Simulation summary

According to r2SCAN+rVV10, the point defect V_Zr^0 in cubic ZrNiCu4 [F-43m, cubic] (relative to the pure elements, supercell of 24 atoms) has a formation energy of 4.2 eV.